Computed values

half-Heusler MnNiSb (F4̄3m)
functional: optB86b-vdW
longitudinal sound speed: 4.91 km/s
transverse sound velocity v_t: 2.57 km/s
Debye temperature T_D: 333 K
observed: Debye temperature = 312 K (bulk value, inelastic neutron scattering)

CsTa₃O₆(SeO₃)₂ (P3̄m1), single point on the r2SCAN geometry
functional: PBE0
calculated energy band gap: 4.94 eV

Cs2Ag2TiS4 (P42/mcm)
functional: r²SCAN+D3
formation energy from the elements: -1.18 eV/atom

cubic cesium lead chloride (Pm3̄m), at the r2SCAN+rVV10 geometry
functional: G0W0 from HSE06
calculated energy band gap: 3.94 eV

cesium silver bismuth bromide double perovskite
functional: r²SCAN+D4
mean atomic volume: 36.0 Å3/atom

RuIn3 (P42/mnm)
functional: DFT-PBE
formation energy from the elements: -0.14 eV/atom

cubic Laves phase HfCo₂
functional: DFT-PBE
a: 6.883 Å
observed: a = 6.918 Å (C15 Cu2Mg type)

C15 YFe₂
functional: r²SCAN+rVV10
E_coh: 4.69 eV/atom